Q: What does ωB97M-V//ωB97X-D3(BJ) give for the gas-phase dissociation ZnH(CF3)⁺ → ZnH⁺ + CF3 (remark: not checked against measurements)?
A: The dissociation energy at 0 K is 0.85 eV.

Task: estimate the HISS result for an O vacancy holding one H in amorphous In-Ga-Zn oxide (In:Ga:Zn = 2:1:1) (mean over sites) (remark: a learned potential made the glass; not checked against measurements).
Answer: H incorporation energy per atom in the vacancy, referenced to H2 gas, charge 0 when empty and +1 when filled, Fermi level at the CBM (negative is favorable) -0.27 eV and H incorporation energy per atom in the vacancy, referenced to H2 gas, charge +2 when empty and +1 when filled, Fermi level at the CBM (negative is favorable) -0.93 eV

Q: What does transition-state theory on r2SCAN+rVV10 give for the reaction SiH4(g) + H* → SiH3* + H2(g) (exchange with a surface group; the molecule's Si atom gives one of its own H atoms to the leaving group, and takes the surface's) at a surface Si atom on hydrogen-terminated Si(001)-2×1 surface, in-plane strain +3.0% (positive = tensile) (2.51 nm² cell) (remark: not checked against measurements)?
A: The log10 of the reaction rate per free site in s⁻¹ from the gas at 1 Torr and 400 °C is -11.2, the log10 of the reaction rate per free site in s⁻¹ from the gas at 1 Torr and 600 °C is -7.5, the log10 of the reaction rate per free site in s⁻¹ from the gas at 1 Torr and 800 °C is -5.1 and the log10 of the reaction rate per free site in s⁻¹ from the gas at 1 Torr and 1000 °C is -3.4.

Task: estimate the a mean-field microkinetic model on rev-vdW-DF2 (worse than guessing on published processes) result for thermal ALD of Mo3Si on Si-terminated Mo3Si(110) using MoBr4, SiHCl3 and H2 in sequence (doses: 10 Pa for 2 s then 100 Pa for 10 s then 100 Pa for 10 s, with 5 s purges) (remark: this model missed its lab check; growth from the precursor alone may be false; no growth of Mo3Si; that may be false, as this functional puts deposition too far uphill; not yet steady).
Answer: net areal density of Mo atoms added per cycle at 100 °C 0.014 atoms/nm² and net areal density of Si atoms added per cycle at 100 °C 0.011 atoms/nm²

Q: What does transition-state theory on rev-vdW-DF2//r2SCAN+rVV10 give for MoCl5 adsorbed on a full inhibitor layer of C6H6 (bound by C6H6 → C6H5* + ½ H2; 2.6 per nm²), less one molecule per cell, on bare molybdenum(110) (1.54 nm² cell) (remark: not checked against measurements; its electronic state is in doubt; with estimated vibrations)?
A: The molecular desorption activation energy from the local Arrhenius slope at 400 °C is 5.87 eV, the 250 °C rate constant for desorption as the intact molecule, as log10(k/s⁻¹) is -38.6, the 400 °C rate constant for desorption as the intact molecule, as log10(k/s⁻¹) is -25.9 and the 550 °C rate constant for desorption as the intact molecule, as log10(k/s⁻¹) is -17.9.

Task: estimate the ωB97M-V/C-PCM//B3LYP-D4 result for the aqueous cleavage of the Si-Si bond of Si(SiH3)F2-SiH3 (a cluster model of silicon) by water (helped by HF) (3 further explicit waters, etchant at 1 mol/L, associative path) (remark: this method missed its lab check).
Answer: G(product complex) − G(separated reactants) at 25 °C -93.5 kJ mol⁻¹

Task: estimate the non-spin-polarized r2SCAN+rVV10//rev-vdW-DF2 result for the reaction CH3CH2C* → CH3CHC* + H* on tetragonal MoSi2(112) (remark: the same calculation in rev-vdW-DF2 missed its lab check; these minima needn't be the lowest).
Answer: Ea,fwd (from the adjacent pre-TS minimum) 1.218 eV and ETS − E(local minimum just after the TS) 1.151 eV

Task: estimate the r2SCAN+rVV10//rev-vdW-DF2 result for the reaction Pt(PF3)* → Pt* + PF3* on Si-terminated PtSi(011) (axes b < a < c) (remark: the same calculation in rev-vdW-DF2 missed its lab check).
Answer: activation energy (Ea) relative to the adsorbed reactant state 1.87 eV

Task: estimate the DFT (LDA) result for the perovskite polymorph of LaAlO3 ((001) film at +3% biaxial strain, space group Imma, pseudocubic axes a ≤ b, single domain at 0 K and fixed strain) (remark: not checked against measurements).
Answer: static relative permittivity εr (lowest principal value) 23.2, middle eigenvalue of the static dielectric tensor 28.6 and maximum principal static relative permittivity 39.9

Q: What does CCSD(T)//ωB97X-D3(BJ) give for the gas-phase dissociative electron attachment e⁻ + MoCl4(NH2) → MoCl4⁻ + NH2 (remark: not checked against measurements; some of this molecule's thresholds have a large triples correction)?
A: The thermodynamic threshold energy at 0 K is -0.58 eV.

Q: What does a mean-field microkinetic model on r2SCAN+rVV10//rev-vdW-DF2 (worse than guessing on published processes) give for a NiCl2/purge/SiHCl3/purge/H2/purge thermal ALD cycle for Ni2Si on δ-Ni2Si(100) (Ni-terminated, axes ordered b < a < c) (doses: 10 Pa for 2 s then 100 Pa for 10 s then 100 Pa for 10 s, with 5 s purges) (remark: this model missed its lab check; growth from the precursor alone may be false; saturation is unsure, as dense layers rebuild the surface; unlimited, CVD-like growth from an endless supply of gas, off the film's composition; the amount may depend on the film's assumed reach)?
A: The net areal density of Ni atoms added per cycle at 400 °C is 37 atoms/nm² and the net areal density of Si atoms added per cycle at 400 °C is 38 atoms/nm².

Q: What does DFT-r2SCAN give for one F atom replacing one O atom in amorphous In-Ga-Zn oxide (In:Ga:Zn atomic ratio 2:1:2) (charge -1, as a fluoride ion, with two electrons trapped near it, with F bonded to Zn at 2.19 Å, In at 2.21 Å, In at 2.23 Å) (remark: a learned potential made the glass; the ion has left its site, so it's more like an interstitial near a neutral vacancy)?
A: The maximum harmonic wavenumber ν̃_max of the defect atoms, host held fixed is 339 cm⁻¹ and the Bader charge q_Bader of that F is -0.80 e.

Q: What does optB88-vdW//rev-vdW-DF2 give for the reaction CH3CC* + O* → CH2CC* + OH* on Co(0001) (remark: the same calculation in rev-vdW-DF2 missed its lab check)?
A: The Ea relative to separately adsorbed reactants is 1.38 eV.

Q: What does r2SCAN+rVV10 give for a free-standing (101) film of 4 cation layers cut from polar orthorhombic (Pca21) ZrO2 (polar axis c, with 1 × (F⁻ added on the positive face and O replaced by F on the negative face) per 37 Å² cell) (remark: not checked against measurements)?
A: The mean bond length of F bound to 1 cation (at the polarization's negative face) is 1.92 Å, the mean Bader charge of F bound to 1 cation (at the polarization's negative face) is -0.71 e, the average bond length d_avg of O coordinated to 3 metal atoms at the surface with negative polarization charge is 2.13 angstrom and the average Bader charge of O bonded to 3 cations at the negative polar face is -1.32 e.

Q: What does transition-state theory on rev-vdW-DF2//r2SCAN+rVV10 give for bis(cyclopentadienyl)ruthenium adsorbed on a full inhibitor layer of pyridine (bound by pyridine → C5H4N* + ½ H2; 4.5 per nm²), less one molecule per cell, on clean TiN(100) surface (1.78 nm² cell, gas at 10 Pa) (remark: not checked against measurements; with estimated vibrations)?
A: The log10 of the equilibrium site occupancy (fraction of sites) by the intact molecule at 250 °C, neglecting reactions is -8.4.

Task: estimate the DD-PBE0 + transition-state theory with r2SCAN prefactors result for O-site vacancy in amorphous quaternary In–Ga–Zn–O, In:Ga:Zn = 5:1:6 (mean over samples) (remark: a learned potential made the glass; not checked against measurements).
Answer: log D (base 10, D in cm²/s) at 100 °C with EF pinned at the CBM and trapping in the 0 charge state -18.6, log D (base 10, D in cm²/s) at 200 °C with EF pinned at the CBM and trapping in the 0 charge state -14.9, log D (base 10, D in cm²/s) at 300 °C with EF pinned at the CBM and trapping in the 0 charge state -12.5 and log D (base 10, D in cm²/s) at 400 °C with EF pinned at the CBM and trapping in the 0 charge state -10.9

Task: estimate the RPBE on r2SCAN geometries result for Ta interstitial in a-TaB2 (relaxed from the largest voids, mean over sites) (remark: not checked against measurements; a learned potential made the glass).
Answer: heat of solution relative to bulk Ta -0.05 eV

Q: What does ωB97M-V//ωB97X-D3(BJ) give for the gas-phase insertion reaction of SiH2 with SiH4 giving Si2H6 (remark: this method missed its lab check on activation energies; part of the path wasn't followed, so the barrier may be higher)?
A: The enthalpy of the singlet transition state relative to the separated reactants at 298 K is -34.7 kJ mol⁻¹.

Q: What does B2GP-PLYP-D3(BJ)//ωB97X-D3(BJ) give for gaseous Hf(SiH3)(OMe)3 (name: trimethoxo(silyl)hafnium) (remark: not checked against measurements; the ion is at best metastable)?
A: The first VDE of the corresponding monoanion is 0.83 eV.

Q: What does r2SCAN+rVV10 give for the reaction Si-O + NH3 → Si-NH2 + H-O of one molecule with one Si-O bond in amorphous organosilicate dielectric (SiCOH) with a CH2 bridge fraction of 0.25 (model composition Si32C16O48H32) (at one 1.62 Å bond picked as typical, with the attacked Si bonded to 4 O, and the leaving O to 2 Si at an angle of 144° to the bond) (remark: not checked against measurements; the glass is a bond-switching model)?
A: The energy of the pre-reaction complex relative to the gas-phase molecule and the bare glass is -0.15 eV.

Q: What does PBEsol on r2SCAN+rVV10 geometries give for a T-phase (P42/nmc) HfO2 (001) film with 6 layers of metal ions and vacuum on both sides (indexed on a 3.6 × 3.6 × 5.2 Å cell, with 4 H2O taken up on each face per 25 Å² cell) (remark: not checked against measurements; the film left that phase as it relaxed, and what it became depends on the search; some molecules are loosely bound and turn easily; sensitive to the arrangement of H)?
A: The magnitude of the vacuum-level step across the film is 1.27 eV.

Task: estimate the r2SCAN with HSE06 band edges result for a substitutional Si impurity at the La site in hexagonal La2O3 (with the pure elements as reservoirs) (remark: not checked against measurements).
Answer: defect formation energy at mid-gap 1.82 eV and stable charge state q at midgap EF 1 e

Task: estimate the DFT-PBEsol result for Al-doped ferroelectric orthorhombic HfO2 (Pca2_1) with 12.5% of the cations substituted, the dopants clustered on neighboring sites and charge-compensating vacancies on 3.12% of the O sites (stress-free, Hf28Al4O62 cell, uniform polarization reversal through the tetragonal structure) (remark: not checked against measurements; the tetragonal structure is distorted).
Answer: activation barrier for ferroelectric switching 55.0 meV per formula unit, relative energy of the reversed state (initial state = 0, dopants not redistributed) 43.9 meV per formula unit and Ps along c (ΔP/2) 40.8 μC/cm²

Q: What does PBEsol on HSE06 geometries give for interstitial H in zinc-blende GaAs in F-43m (charge 0, spin 1/2, about C3v symmetry, nucleus: Ga with 4 As at 2.43 to 2.46 Å, 6.8 Å from the atom with the most spin, mean of 3 alike) (remark: this charge is never the stable one)?
A: The spin-up minus spin-down electron count in the atom's Voronoi cell is 0.013 electrons.

Q: What does LAK give for pyrite-type CuS2 (r2SCAN structure)?
A: The ⟨vF⟩ is 4.95 ×10⁵ m/s.

Q: What does TASK give for an O vacancy near the interface of amorphous SiO2 on amorphous InGaZnO4 (6.3 Å into the amorphous InGaZnO4 from interface 2) (remark: one site in one model; the glass itself may hold the carrier; an unsure charge correction; a lower structure may be missing; the same calculation in HSE06 missed its lab check)?
A: The (+2/0) charge transition level above the a-InGaZnO4 VBM is 2.35 eV.

Q: What does HSE06+rVV10 on r2SCAN+rVV10 geometries give for a lone Al atom on free-standing trigonal-prismatic (1H) monolayer MoS2 with two O replacing the stacked S pair of one column (remark: the same calculation in r2SCAN+rVV10 missed its lab check)?
A: The maximum binding energy over all sites, relative to the free atom (positive = bound) is 2.45 eV, the saddle-point energy for permeation relative to the free atom is 0.93 eV, the ΔE at the most stable site, relative to an adatom on the defect-free sheet is -0.77 eV and the energy of the penetration transition state referenced to the adatom on the pristine sheet is 2.61 eV.

Q: What does r2SCAN + a Boltzmann size-effect model give for rock-salt SnP in Fm-3m ((110) top surface, current along [1-10], single crystal with fully diffuse surfaces) (remark: not checked against measurements; its bulk resistivity comes from a calculation that missed its lab check)?
A: The electrical resistivity at T = 295 K for a square cross-section interconnect line with 5 nm width is 28.6 μΩ-cm, the electrical resistivity at T = 295 K for a square cross-section interconnect line with 10 nm width is 18.6 μΩ-cm and the electrical resistivity at T = 295 K for a square cross-section interconnect line with 20 nm width is 13.6 μΩ-cm.

Q: What does HSE06 on r2SCAN geometries give for an O atom (neighbours Zn at 1.87 Å (which has 4 O), In at 2.05 Å (5 O), In at 2.07 Å (6 O); 2.4 Å from the defect) at interstitial H (charge -1; as H on metal; nearest metals Ga at 1.6 Å, Zn at 2.1 Å, In at 2.7 Å, Zn at 3.2 Å and Ga at 3.3 Å) in a-InGaZnO (In:Ga:Zn = 1:3:6) (remark: such values missed their lab check; a learned potential made the glass; usually not the lowest form at this charge; includes a lasting rearrangement of the glass)?
A: The C_Q (e²qQ/h) of ¹⁷O is 4.94 MHz and the asymmetry parameter η of the electric field gradient tensor is 0.26.

Q: What does ωB97M-V//ωB97X-D3(BJ) give for InBr⁺ formation from gaseous InBr2⁺ by neutral loss of Br (remark: not checked against measurements)?
A: The dissociation energy at 0 K is 2.80 eV.

Q: What does ωB97M-V/SMD//B3LYP-D4 give for the first transition state in the aqueous cleavage of the Si-C bond of Si(OH)3-CH2NH2 (a cluster model of a low-k film, as made or after a plasma) by HF (3 further explicit waters, etchant at 1 mol/L, associative path; at this point: Si-F forms)?
A: The Wiberg bond order between the central Si and the leaving C is 0.72, the IAO charge on the central Si atom is 1.83 e, the leaving-carbon IAO charge is -0.59 e and the WBI of the forming Si–F bond is 0.20.

Task: estimate the ωB97M-V//ωB97X-D3(BJ) result for the reactant complex of the gas-phase protolysis Rh(acac)(cod) + HI → Rh(cod)I + Hacac (singlet; Hacac: acetylacetone (enol), acac: acetylacetonate, cod: 1,5-cyclooctadiene) (remark: not checked against measurements).
Answer: ΔH(298 K) relative to separated reactants -32.2 kJ mol⁻¹